Simulation summary

Calculations on Br1 Cd1 S2 Sb1 in #12 (uniaxial strain ε = +1.5% along [100]) with r²SCAN yield a lowest q = 0 optical phonon frequency ν_opt (minus sign if imaginary) of 31.15 1/cm, an average high-frequency dielectric constant of 7.180 and a long-wavelength index of refraction (isotropic average) of 2.679.

Calculations on Al1 Ga1 O6 Sc2 in #187 with GGA-PBEsol yield an average electron effective mass of 0.54 m₀.

Calculations on B1 LuS with GGA-PBEsol yield an a-axis lattice constant of 5.311 Å, a mass per unit volume of 9.178 g/cm3, a nearest-neighbor distance averaged over all atoms of 2.656 Å and a shortest Lu nearest-neighbor distance of 2.656 Å. Experiment gives it a = 5.35 Å (cubic).

With r²SCAN+rVV10, we obtain for S2 Te2 W1 Zr1 in #187 a N(E) within ~0.2 eV of EF of 0.559 states/eV per atom.

With GGA-PBE, we obtain for Al1 C2 Cr4 Ga1 in #187 (+1% (0001) biaxial strain) a calculated band gap Eg of 0.00 eV.

With PET-OMat-S (machine-learned potential), we obtain for HfZrTiN3 in Imm2 a mean atomic volume of 11.2 Å^3/atom.

Calculations on Ni2Sn in P63/mmc with LDA yield a lowest q = 0 optical phonon frequency ν_opt (minus sign if imaginary) of 64.63 1/cm.

With GGA-PBE, we obtain for Al2PSb in R3m (+1% biaxial strain in the (0001) plane) an energy relative to the unstrained structure of 1.938 meV/atom and a half-trace of the in-plane stress tensor (compression negative) of 1.294 GPa.